Computed values

[r²SCAN+rVV10] C2H12O4S (P21/c, No. 14): shear elastic modulus = 5.6 GPa, Young modulus = 14.6 GPa, Poisson ratio = 0.30, density = 1.37 g/cm^3, incompressibility K = 11.8 GPa, universal anisotropic index = 1.3
[r2SCAN] D024 HfPt3: shear elastic modulus = 114 GPa, Young modulus = 296 GPa, Poisson ratio = 0.30, density = 19.7 g/cm^3, incompressibility K = 251 GPa, universal anisotropic index = 0.08